DFT results

tetragonal Ba-Ag-Bi compound BaAgBi₂ [P4/nmm]; r2SCAN+rVV10; states at Fermi level with spin-orbit coupling: 0.60 per eV per atom
orthorhombic Rb₃Np₂S₇ (rubidium neptunium sulfide) [Cmmm]; r2SCAN+rVV10; mean Bader charge (Rb): 0.84 e; mean Bader charge (Np): 1.99 e; mean Bader charge (S): -0.93 e
rhombohedral TlAl(CO₃)₂ [R-3]; r²SCAN; field gradient Vzz (C): 3.03 ×10²¹ V/m²; field gradient's asymmetry (C): 0.00; field gradient Vzz (O): -13.0 ×10²¹ V/m²; field gradient's asymmetry (O): 0.99; quadrupole coupling size (O): 8.07 MHz; highest NQR line (O): 2.14 MHz
BaSrCdAsP [Cmc21]; r2SCAN+rVV10 shifted to the HSE06 gap; refractive index at 589 nm (along a): 3.56; refractive index at 589 nm (along b): 3.73; refractive index at 589 nm (along c): 3.46